Computed values

compound, space group, case, method, remark, result
ThCaF6, Fm-3m, -, HSE, -, B0 53 GPa
Mg7CdS5Se3, P3m1, -, PET-OMat-S (machine-learned potential), -, elastic constant C44 14.49 GPa; VRH Poisson's ratio 0.350; longitudinal sound velocity vl (polycrystalline) 5.053 km/s; polycrystalline shear wave velocity 2.430 km/s; Debye temperature ΘD from the average sound velocity 278.6 K
HZnOF, Pnma, -, HSE, -, "computed direct gap Eg,dir 4.761 eV"
MoZrSe2Te2, P-6m2, -, r2SCAN+rVV10, -, lowest optical-branch frequency at the BZ center (negative for an imaginary mode) 19.67 cm^-1
Ga2NAs, P3m1, +1.5% biaxial strain in the (11-20) plane, HSE, -, atomic volume 17.0 A^3/atom
ZnSiN2 (zinc silicon nitride), P3m1, -, PET-MAD-S 1.6 (machine-learned potential), -, atomic volume 10.4 A^3/atom
NiBa2Ge, R3m, -, r2SCAN+rVV10, -, atomic volume 35.3 A^3/atom
CsRbCaF4, I4mm, -, LDA, doubtful, directionally averaged hole effective mass (harmonic mean) 3.576 m0